First-principles data

At the DFT-r2SCAN level, Cs3LiNi2O4 in I4/mmm shows a magnetization M of 0.00 μ_B/atom.
At the DFT-PBE level, Ti4Sb3 in I-43d shows a magnetization M of 0.00 μ_B/atom.
According to DFT-r2SCAN, Sr2WO5 in C2/m has a magnetization M of 0.00 μ_B/atom.
According to r²SCANh, LiBO2 (lithium metaborate) in Cmc21 has a magnetization M of 0.00 μ_B/atom.
At the DFT-HSE06 level, SnO2 (stannic oxide) in P2/m shows a magnetization M of 0.00 μ_B/atom.
According to DFT-r2SCAN, Cs2AgAuO2 in C2/m has a magnetization M of 0.00 μ_B/atom.
At the r²SCAN+U level, Ni3Ti2O8 in C2/m shows a magnetization M of 0.00 μ_B/atom.
According to r²SCAN+D4, Li2YBiI6 in Pm has a magnetization M of 0.00 μ_B/atom.
According to DFT-HSE06, K3TaSe4 in I-43m has a magnetization M of 0.00 μ_B/atom.
According to r²SCAN+rVV10, Na6PdI8 in C2/m has a magnetization M of 0.00 μ_B/atom.
According to DFT-HSE06, RbK3Cl4 in Pm-3m has a magnetization M of 0.00 μ_B/atom.
According to DFT-r2SCAN, Na5FeO3 in Cmc21 has a magnetization M of 0.00 μ_B/atom.
At the DFT-r2SCAN level, Pb2(SO4)F2 (lead fluoride sulfate) in C2/c shows a magnetization M of 0.00 μ_B/atom.
At the r²SCAN+U level, Lu2Cr3O12 in P1 shows a magnetization M of 0.00 μ_B/atom.
At the DFT-r2SCAN level, TiFeCo4Si2 in P4/mmm shows a magnetization M of 1.00 μ_B/atom.
According to DFT-r2SCAN, orthorhombic LaYO3 in Pnma has a magnetization M of 0.00 μ_B/atom.